Compound  Space group  Theory  Density of states within about 0.2 eV of the Fermi energy [states/eV per atom]  Average Fermi velocity [10⁵ m/s]
Pt2CuZn  Fm-3m  r²SCAN+D3(BJ)-ATM  0.158  10.78